Within rev-vdW-DF2, SiH3 adsorbed on TiN(111) terminated by a NH monolayer that continues the N sublattice (molecular adsorption, coverage 1.08 nm⁻²) (remark: an idealized termination) is found to have a shortest bond from adsorbate Si to surface N of 1.75 Å.

Si2Cl6 on Si(100)(2×1) with a single NH2 and a single H on each dimer, the NH2 groups aligned on one side of the row (molecular adsorption, coverage 0.85 nm⁻²) was studied in r2SCAN+rVV10, where its shortest bond from adsorbate Si to surface N equals 1.95 Å, its largest change in Si-Cl bond length on adsorption equals 0.095 Å and its largest adsorption-induced change in Si-Si bond length equals 0.037 Å.

SiH4(ads) on bare β-phase Mo2N(001) (molecular adsorption, coverage 0.69 nm⁻²) was studied in rev-vdW-DF2 (remark: the surface is metastable, as it has a lower form; at best metastable, as a reacted form is lower in r2SCAN+rVV10), where its shortest bond from adsorbate Si to surface N equals 1.76 Å.

Within rev-vdW-DF2, the SiH3(NiPr2)/cubic TaN(100) adsorption system (bare surface, distorted) (molecular adsorption, coverage 0.65 nm⁻²) (remark: the thin slab distorts; the surface is metastable, as it has a lower form; at best metastable, as a reacted form is lower in r2SCAN+rVV10) is found to have a shortest bond from adsorbate Si to surface N of 1.77 Å.